First-principles data

Task: estimate the DFT-PBE result for a (001) thin film of CuAsS (about 11 Å thick, with Bi for the outermost As).
Answer: vacuum work function 4.2 eV

Task: estimate the DFT (r2SCAN) result for the (010) facet of orthorhombic TiSi (titanium monosilicide) [Cmmm] (4.1 Å film).
Answer: vacuum work function 3.6 eV

Task: estimate the DFT (LDA) result for the (11-20) facet of trigonal InGaNSb [P3m1] (5.8 Å film).
Answer: vacuum work function 4.7 eV

Task: estimate the DFT-PBE result for the (111) facet of fcc tin (16.4 Å film).
Answer: vacuum work function 4.1 eV
In the lab, Sn (hexagonal) shows a work function of 4.38 eV (photoelectric effect).

Task: estimate the PBE+D2 result for a (001) film of MgFe2O3 (about 13 Å thick, with Co for the outermost Fe).
Answer: vacuum work function 3.9 eV

Q: What does DFT-PBEsol give for the (001) facet of Rh (rhodium metal) (3.8 Å film)?
A: The vacuum work function is 5.3 eV.
Experimentally, Rh (Fm-3m) has a work function of 4.98 eV (thermionic emission).

Q: What does DFT-PBEsol give for the (001) surface of CoAs2 [P21/c] (5.3 Å film)?
A: The vacuum work function is 4.6 eV.

Task: estimate the DFT-PBEsol result for a (110) thin film of NiCuAl (about 12 Å thick, with Sn for the outermost Al).
Answer: vacuum work function 4.4 eV

Task: estimate the DFT (r2SCAN) result for the (100) facet of orthorhombic ruthenium diboride (4.3 Å film).
Answer: vacuum work function 4.9 eV

Q: What does PW91 give for the (010) facet of orthorhombic CuAl2 (copper dialuminide) [Cmmm] (5.8 Å film)?
A: The vacuum work function is 4.4 eV.

Q: What does DFT (r2SCAN) give for the (110) facet of orthorhombic MnCoPdNi [Pmm2] (6.3 Å film)?
A: The vacuum work function is 4.6 eV.

Q: What does DFT-PBE give for the (010) facet of orthorhombic FeNiB2 [Pmn21] (10.2 Å film) (remark: doubtful)?
A: The vacuum work function is 4.3 eV.

Task: estimate the DFT-PBEsol result for the (10-10) facet of rhombohedral TiTaC2 [R-3m] (4.5 Å film).
Answer: vacuum work function 4.4 eV

Task: estimate the DFT-PBEsol result for the (001) facet of cubic WAl12 [Im-3] (3.8 Å film).
Answer: vacuum work function 4.2 eV

Q: What does DFT-PBEsol give for a (110) film of TiTaSi4 (about 8 Å thick (on the ordered crystal's own axes), with Al for the outermost Si)?
A: The vacuum work function is 4.3 eV.

Task: estimate the DFT-PBEsol result for the (11-20) facet of rhombohedral CoCu [R-3m] (6.1 Å film).
Answer: vacuum work function 4.6 eV

Q: What does DFT-PBE give for the (11-20) facet of θ-tantalum mononitride (10.3 Å film)?
A: The vacuum work function is 4.4 eV.
As measured, TaN (phase not stated) has a work function of 4.3 eV (film, approximate, gate metal).

Task: estimate the DFT (r2SCAN) result for the (010) facet of monoclinic CuAl3 [C2/m] (4.2 Å film).
Answer: vacuum work function 4.5 eV

Q: What does DFT-PBEsol give for the (11-20) facet of delta-tungsten mononitride [P-6m2] (5.7 Å film)?
A: The vacuum work function is 4.5 eV.
In the lab, WN (phase not stated) shows a work function of 5 eV (capacitor top electrode material).

Task: estimate the DFT-PBEsol result for Bi substituting for Nb in a sheet of NbSSe (25% Bi) (remark: doubtful).
Answer: vacuum work function 5.7 eV

Task: estimate the DFT-PBE result for the (100) facet of tetragonal CaPd2As2 [I4/mmm] (8.7 Å film).
Answer: vacuum work function 4.1 eV

Task: estimate the DFT (LDA) result for the (001) facet of cubic ZnSb2 [Pa-3] (16.4 Å film).
Answer: vacuum work function 4.8 eV

Q: What does DFT-PBE give for the (111) facet of L12 Ni3Mn (4.0 Å film)?
A: The vacuum work function is 4.8 eV.

Q: What does DFT-PBEsol give for a (101) film of TiH2 (about 8 Å thick, with Cl for the outermost H)?
A: The vacuum work function is 3.7 eV.